First-principles data

* W2Rh5Ir [Amm2]: r2SCAN elastic constant C11 587 GPa, elastic constant C12 220 GPa, elastic constant C13 214 GPa, elastic constant C22 537 GPa, elastic constant C23 197 GPa, elastic constant C33 539 GPa
* Rb4LiPa3Te8 [R-3m]: r²SCAN+rVV10 average partial charge on rubidium by Bader partitioning 0.77 e, average partial charge on lithium by Bader partitioning 0.91 e, average partial charge on protactinium by Bader partitioning 1.87 e, average partial charge on tellurium by Bader partitioning -1.20 e